HSE06+D3 gives In₅Bi₃Se₁₂ (Ia3̄d) a calculated energy gap of 2.02 eV.
r²SCAN gives MnCuLiO₄ (Imma) a calculated energy gap of 0.43 eV.
r²SCAN+D4 predicts that As₂Te₂Se (R3̄m) has a calculated energy gap of 0.63 eV. When As2Te2Se (amorphous) is measured, the optical gap is 1.2 eV (absorption gap extrapolated to 0 K).
HSE gives BiICl₂ (C2/m) a calculated energy gap of 3.35 eV.
PBE0 predicts that IrAg₃La₂Ca₃F₁₈ (Pm) has a calculated energy gap of 4.70 eV.
r²SCAN+rVV10 predicts that ScCeSb (I4/mmm) has a calculated energy gap of 0.00 eV.
r²SCAN gives Lu2Cu2Sn (P4/mbm) a calculated energy gap of 0.00 eV.
r²SCAN gives Sn₂Na₂Se₃ (P2₁/c) a calculated energy gap of 1.50 eV.